formula & space group & system & theory & remark & result \\
\hline
cubic elemental tantalum & Im$\bar{3}$m & Mn_Ta at the 1/2⟨111⟩ edge dislocation, Burgers vector 1/2⟨111⟩, line along ⟨112⟩, glide plane (110), one defect per 8.0 Å of line & RPBE on PBEsol geometries & the same calculation in r2SCAN missed its lab check & E$_{b}$ to the dislocation, positive if attractive 0.65 eV \\
gas-phase reaction Mo3F15 → 3 MoF5 & - & - & ωB97M-V//PBE0-D3(BJ) & not checked against measurements; spin-contaminated; a ground state's spin is unsure & ΔH_298 of dissociation 243.9 kJ mol⁻¹ \\
polar orthorhombic (Pca21) ZrO2 with Ti on 6.25% of the cation sites & - & (111) film at 0% biaxial strain, one quasi-random Zr30Ti2O64 cell, uniform polarization reversal with oxygen crossing the cation planes, through Pbcm & DFT-LDA & not checked against measurements & energy barrier for polarization reversal 122.0 meV per formula unit; energy of the switched state relative to the initial state, with the dopant sites unchanged 0.2 meV per formula unit; ½ΔP on switching, c-axis component 66.6 μC/cm2 \\
otherwise H-covered GaN(0001), with one In atom in the nearest like top site that isn't bonded to the site & - & reaction NH2* + H* → NH3(g) (recombinative desorption) at two neighbouring top atoms (Ga-NH2 and Ga-H), H on three top atoms in four, 1.05 nm² cell & r2SCAN+rVV10 & - & d(N–H) at the TS (bond formed) 1.41 Å; TS bond length of the Ga–H bond that is cleaved 1.82 Å; TS bond length of the Ga–N bond that is cleaved 1.94 Å; lower bound on the magnitude of the imaginary frequency at the transition state 1206 1/cm \\
freestanding ZrO$_{2}$ membrane with (001) faces and 6 cation layers, derived from the polar oIII polymorph (Pca2_1) & - & polar axis c, with 1 × (O replaced by 2 Cl) on each face per 27 Å² cell, faces named by its polarization as cut & one-shot HSE06 on r2SCAN+rVV10 orbitals and geometries & not checked against measurements; the film left that phase as it relaxed, and what it became depends on the search; the k-mesh can miss a band edge & ionisation energy E$_{I}$ on the P+ side 8.47 eV; ionisation potential at the negatively polarised face 8.47 eV; electron affinity (positive polarization face) 4.10 eV; electron affinity (negative polarization face) 4.11 eV; theoretical bandgap (counting any surface states) 4.37 eV \\
polar orthorhombic (Pca21) ZrO2 with Mn on 6.25% of the cation sites and compensating vacancies on 3.12% of the O sites & - & stress-free, one quasi-random Zr30Mn2O62 cell, uniform polarization reversal through the tetragonal structure & HSE06 on r2SCAN+rVV10 geometries & not checked against measurements; probably an upper bound & energy barrier for polarization reversal 26.6 meV per formula unit \\
rutile-phase TiO$_{2}$ containing 2 Mg in place of Ti and 2 vacant O sites per 8 formula units & - & lowest arrangement found, stress-free, space group P1 & DFT (PBEsol) & not checked against measurements; the rutile cell is probably only metastable & minimum Γ-point optical phonon wavenumber (22-atom cell, without LO/TO splitting) 86 1/cm; highest optical phonon frequency at q = 0 (22-atom cell, no non-analytical correction) 868 1/cm \\
α-quartz SiO2 & P3221 & F on O's site next to a vacancy of Si, charge -1, atom: F with 1 Si at 1.58 Å, part of the defect & r2SCAN ΔSCF & such values missed their lab check, which had only other elements & F 1s core-level binding energy shift relative to substitutional F on the O site in charge state +1 -4.58 eV; F 1s initial-state CLS vs. F_O (q = +1) -4.86 eV; core-hole screening contribution to the F 1s binding-energy shift with respect to substitutional F_O with charge +1 0.28 eV \\
the reaction SiH(CH3)3* → Si(CH3)3* + H* on Co(0001) & - & - & optB88-vdW//rev-vdW-DF2 & not checked against measurements & reaction energy for separately adsorbed reactants and products -0.86 eV \\
SiH$_{3}$ on unpassivated, bare Rh(111) & - & coverage 1.01 per nm², reacted: split into SiH (on Rh) and 2 × H (on Rh), 2 Si-H bonds opened & r2SCAN+rVV10 & - & length of the shortest adsorbate-to-surface Si-Rh bond 2.28 Å; length of the shortest adsorbate-to-surface H-Rh bond 1.79 Å \\
w-Al$_{0.75}$Sc$_{0.25}$N:(Si,C) with Si substituting 2.08% of cations and C substituting 2.08% of anions & - & stress-free, one quasi-random Al35Sc12SiCN47 cell & DFT (PBEsol) & the same calculation in HSE06 missed its lab check & theoretical bandgap (counting any defect levels) 2.93 eV \\
gaseous Pd(dmae)2 & - & dmae: 2-dimethylaminoethoxo & ωB97M-V//PBE0-D3(BJ) & - & ground-state multiplicity 1 \\